Computed values

When orthorhombic BaRh3Ge6 in Cmcm, No. 63 is calculated with r²SCAN, the L* is 73, the a* is 1, the colour coordinate b* is -1 and the CIELAB chroma C* is 1.
When BaMg2AgGe in I4mm is calculated with r²SCAN, the G-modulus is 26.2 GPa, the tensile modulus is 65.9 GPa, the Poisson's ratio (μ) is 0.26, the mass per unit volume is 4.76 g/cm3, the modulus of hydrostatic compression is 45.0 GPa and the elastic anisotropy index Aᵁ is 0.28.
When tetragonal Ag5Zn in P4/mmm, No. 123 is calculated with r²SCAN, the L* is 97, the a* is -2, the colour coordinate b* is 5 and the CIELAB chroma C* is 5.
We ran r²SCAN on ZnInGaSe2S2 in P1 and found that its average net Bader charge per Zn atom is 0.89 e, its average net Bader charge per In atom is 1.25 e, its average net Bader charge per Ga atom is 1.20 e, its average net Bader charge per Se atom is -0.76 e and its average net Bader charge per S atom is -0.91 e.
We ran r²SCAN on tetragonal EuIn in P4/mmm, No. 123 and found that its average net Bader charge per Eu atom is 1.16 e and its average net Bader charge per In atom is -1.16 e.
When trigonal CeGdGa2I2 in P3m1, No. 156 is calculated with r2SCAN+rVV10, the n(Ga 4s) per atom summed over filled states is 1.0, the mean energy of the filled gallium 4s states measured from the Fermi level is -6.63 eV, the n(Ga 4p) per atom summed over filled states is 2.3, the mean energy of the filled gallium 4p states measured from the Fermi level is -2.45 eV, the n(I 5p) per atom summed over filled states is 5.2 and the mean energy of the filled iodine 5p states measured from the Fermi level is -3.77 eV.
When monoclinic NaCa2ScTe4 in P2/m, No. 10 is calculated with r2SCAN+rVV10, the ⟨V_Bader⟩(Na) is 9.2 Å³, the ⟨V_Bader⟩(Ca) is 14.7 Å³, the ⟨V_Bader⟩(Sc) is 12.4 Å³ and the ⟨V_Bader⟩(Te) is 46.8 Å³.
When Zn2NiF6 in C2/m is calculated with r2SCAN+U, the G-modulus is 22.8 GPa, the tensile modulus is 62.8 GPa, the Poisson's ratio (μ) is 0.38, the mass per unit volume is 4.66 g/cm3, the modulus of hydrostatic compression is 83.4 GPa and the elastic anisotropy index Aᵁ is 2.0.
When rhombohedral KHf4CN4 in R-3m, No. 166 is calculated with r²SCAN, the formation energy per atom is -1.59 eV per atom.
When monoclinic KBaNbSe4 in P21/m, No. 11 is calculated with r2SCAN+rVV10, the n(K 3p) per atom summed over filled states is 6.0, the occupied K 3p band center relative to the valence band maximum is -13.17 eV, the n(Ba 5p) per atom summed over filled states is 6.0, the occupied Ba 5p band center relative to the valence band maximum is -12.32 eV, the n(Nb 4d) per atom summed over filled states is 4.0 and the n(Se 4p) per atom summed over filled states is 4.8.
We ran r²SCAN on orthorhombic TmPt2Si in Pnma, No. 62 and found that its NN Pt–Si separation is 2.46 angstrom and its NN Tm–Si separation is 2.91 angstrom.
We ran r2SCAN+rVV10 on Rb4As2S5 in Cm and found that its calculated bandgap energy is 2.38 eV.